Computed values

## α-cristobalite SiO2(101) with 4.9 single silanols per nm², reaction O-AlMeCl* + H2 → O-AlHCl* + CH4 (co-reactant's ligand exchange; following O-H* + AlMe2Cl → O-AlMeCl* + CH4; the grafted Al is bonded to one O and one OH of the surface), 1.63 nm² cell
r2SCAN+rVV10 results
length of the newly formed Al–H bond in the product: 1.57 angstrom